NaCuFe2Se3S [P1] | DFT (r2SCAN) | mass per unit volume: 4.05 g/cm^3 | energy relative to competing phases: 22 meV atom⁻¹ | atomization energy per atom: 3.70 eV atom⁻¹
AuCu3-type In3U, spin-restricted | DFT (r2SCAN) | mass per unit volume: 10.06 g/cm^3 | atomization energy per atom: 3.17 eV atom⁻¹ | N(EF): 2.11 per eV per atom
Na2HfTeO6 [R-3] | r²SCAN+rVV10 | mass per unit volume: 6.32 g/cm^3 | atomization energy per atom: 5.17 eV atom⁻¹
NaLuO2 [R-3m] | DFT (PBEsol) | mass per unit volume: 7.35 g/cm^3
Gd3GaO6 [Cmc21] | DFT (PBE) | mass per unit volume: 7.48 g/cm^3 | energy relative to competing phases: -4 meV atom⁻¹ | atomization energy per atom: 6.32 eV atom⁻¹
HSi3O5F [Pm] | DFT (PBE) | mass per unit volume: 1.29 g/cm^3 | energy relative to competing phases: 14 meV atom⁻¹ | atomization energy per atom: 5.74 eV atom⁻¹
IrTi3 [Pm-3m] | DFT (PBE) | mass per unit volume: 8.68 g/cm^3 | atomization energy per atom: 6.19 eV atom⁻¹ | N(EF): 1.60 per eV per atom
Rb2MgHfS4 [C2] | r²SCAN+rVV10 | mass per unit volume: 3.40 g/cm^3 | energy relative to competing phases: 111 meV atom⁻¹ | atomization energy per atom: 4.42 eV atom⁻¹
Cu5KS4 [P-4m2] | DFT (r2SCAN) | mass per unit volume: 4.66 g/cm^3 | energy relative to competing phases: 5 meV atom⁻¹ | atomization energy per atom: 3.69 eV atom⁻¹ | N(EF): 0.57 per eV per atom
RhNiSr2O6 [P1] | DFT (r2SCAN) | mass per unit volume: 6.06 g/cm^3 | atomization energy per atom: 4.91 eV atom⁻¹
SnSrN2 [I-42d] | DFT (r2SCAN) | mass per unit volume: 5.72 g/cm^3 | energy relative to competing phases: -32 meV atom⁻¹ | atomization energy per atom: 4.15 eV atom⁻¹
IrTa3B6 [P21/m], spin-restricted | DFT (PBE) | mass per unit volume: 13.39 g/cm^3 | atomization energy per atom: 7.47 eV atom⁻¹ | N(EF): 0.33 per eV per atom
PbMgF6 [R-3] | DFT (r2SCAN) | mass per unit volume: 5.22 g/cm^3 | energy relative to competing phases: -34 meV atom⁻¹ | atomization energy per atom: 3.98 eV atom⁻¹
WC-type zirconium monotelluride | DFT (r2SCAN) | mass per unit volume: 7.49 g/cm^3 | energy relative to competing phases: -38 meV atom⁻¹ | atomization energy per atom: 5.02 eV atom⁻¹ | N(EF): 0.12 per eV per atom
CoFe2MnSc2 [C2/m] | DFT (r2SCAN) | mass per unit volume: 5.86 g/cm^3 | energy relative to competing phases: 33 meV atom⁻¹ | atomization energy per atom: 4.42 eV atom⁻¹ | N(EF): 0.64 per eV per atom
CrFeLi2S4 [P2/m] | DFT (r2SCAN) | mass per unit volume: 3.25 g/cm^3 | atomization energy per atom: 3.96 eV atom⁻¹